{"compound": "InGa₂AlP₄", "space_group": "Pm, No. 6", "method": "GGA-PBE", "electron effective mass [m_e]": 0.12}
{"compound": "InGa₅P₃As₃", "space_group": "Cm, No. 8", "method": "r²SCAN", "electron effective mass [m_e]": 0.11}
{"compound": "Ag₂GaAlTe₄", "space_group": "I4̄, No. 82", "method": "DFT-LDA", "electron effective mass [m_e]": 0.07}
{"compound": "Pb₃HfTi₂O₉", "space_group": "Pmm2, No. 25", "method": "PW91", "remark": "doubtful", "electron effective mass [m_e]": 1.14}
{"compound": "Sr2SeSO6", "space_group": "Pm", "method": "GGA-PBEsol", "electron effective mass [m_e]": 0.88}
{"compound": "Ba₂PbTiO₆", "space_group": "Fm3̄m, No. 225", "method": "GGA-PBEsol", "electron effective mass [m_e]": 0.37}
{"compound": "rock salt magnesium selenide", "method": "PW91", "electron effective mass [m_e]": 0.28}
{"compound": "LiLaTi₂O₆", "space_group": "I4̄2m, No. 121", "system": "at 4.5 GPa", "method": "GGA-PBE", "remark": "doubtful", "electron effective mass [m_e]": 0.75}
{"compound": "KH₂PO₃Te", "space_group": "Cm, No. 8", "method": "SCAN", "electron effective mass [m_e]": 0.66}
{"compound": "MgCd₃Se₄", "space_group": "Amm2, No. 38", "system": "-1.5% uniaxial strain along [100]", "method": "revPBE", "electron effective mass [m_e]": 0.10}
{"compound": "anti-Ruddlesden–Popper Ba₄As₂O", "space_group": "I4/mmm, No. 139", "method": "GGA-PBEsol", "electron effective mass [m_e]": 0.19}
{"compound": "Cd₃Zn₅S₈", "space_group": "P3m1, No. 156", "method": "r2SCAN+D4", "electron effective mass [m_e]": 0.21}
{"compound": "Li2SnTeO6", "space_group": "R3", "method": "DFT-LDA", "electron effective mass [m_e]": 0.48}
{"compound": "GaAlP₂", "space_group": "P4̄m2, No. 115", "system": "on the lattice of InAlP2", "method": "GGA-PBE", "remark": "doubtful", "electron effective mass [m_e]": 0.11}
{"compound": "Re₂S₄Cl₅", "space_group": "P1, No. 1", "method": "TASK", "remark": "doubtful", "electron effective mass [m_e]": 4.05}
{"compound": "SnGe3Si2N8", "space_group": "Pm", "system": "+3% biaxial strain in the (001) plane", "method": "GGA-PBEsol", "electron effective mass [m_e]": 0.28}